HSE06 run on reidite (ZrSiO4) finished: length of lattice vector a = 4.728 Å, unit-cell parameter c = 10.49 Å, volumetric mass density = 5.191 g/cc, ⟨dNN⟩ = 1.730 Å, smallest first-neighbour distance of silicon = 1.648 Å, longest Si bond length in the first coordination shell = 1.648 Å; vs measured: a = 4.712 Å (scheelite), density 5.16 g/cm³ (reidite, scheelite type)
PBEsol run on RbBaSbCl6 (P312, #149) finished: elastic constant C13 = 7.96 GPa, elastic constant C33 = 8.70 GPa, elastic constant C44 = 4.97 GPa, Poisson's ratio (Hill) = 0.334, speed of sound (longitudinal, polycrystalline) = 2.427 km s⁻¹, transverse elastic wave velocity in the polycrystal = 1.211 km s⁻¹
HSE06 run on Ru4Al3Sn (Pmmm, #47) finished: formation energy per atom = -0.68 eV per atom
r²SCAN run on SrNi2In3 (P6/mmm) finished: density of electronic states g(E) within roughly 0.2 eV on either side of the Fermi level = 0.660 states/eV per atom, direction-averaged Drude plasma frequency = 5.236 eV, basal-plane Drude plasma energy ħω_p = 4.780 eV, Drude plasma energy ħω_p along the c axis = 6.046 eV, direction-averaged ρλ = 11.29 10⁻¹⁶ Ω m², in-plane ρλ product = 12.24 10⁻¹⁶ Ω m²
HSE06 run on CaAlF6 (Fm-3m, #225) finished: lowest zone-centre optic mode frequency (negative when imaginary) = 51.00 cm⁻¹
BLYP run on MgCoO2 (P4/mmm, #123) (remark: not the ground state) finished: formation energy per atom = -1.82 eV per atom
rVV10 run on Mo2ZrS3Te3 (P3m1, #156) finished: volumetric mass density = 5.925 g/cc, ⟨dNN⟩ = 2.646 Å, length of lattice vector a = 3.576 Å, unit-cell parameter c = 19.29 Å, avg. NN distance at the Mo site (6 neighbors) = 2.639 Å
PBEsol run on WPt4Al3 (P4/mmm, #123) finished: elastic constant C44 = 86.61 GPa, Poisson's ratio (Hill) = 0.358, speed of sound (longitudinal, polycrystalline) = 4.670 km s⁻¹, transverse elastic wave velocity in the polycrystal = 2.197 km s⁻¹, θD from the mean sound velocity = 302.3 K
r²SCAN run on wurtzite InSb (P63mc), +1.5% shear strain between [0001] and [1-100] finished: strain energy per atom = 0.411 meV/atom, shearing stress = 0.253 GPa
r²SCAN run on BiSF (P63mc) finished: computed smallest valence-to-conduction band gap at the same k-point = 2.261 eV
LDA run on TiNi2Cu (I-4m2, #119) finished: formation energy per atom = -0.38 eV per atom
r²SCAN run on Lu2Mn3NiGa4 (C222, #21) (remark: not the ground state; doubtful) finished: formation energy per atom = -0.41 eV per atom